First-principles data

bare anatase TiO2(101), surface Ti atom (bonded to 5 O, and to F of the adsorbate; 0.8 Å below the adsorbate-free surface's top heavy atom) beside intact adsorbed HF, coverage 0.86 per nm² by r2SCAN+rVV10 → distance from Ti to its nearest bonded O neighbour 1.82 angstrom, Ti-O bond length (max) 2.05 angstrom, surface–adsorbate Ti–F bond length 2.38 angstrom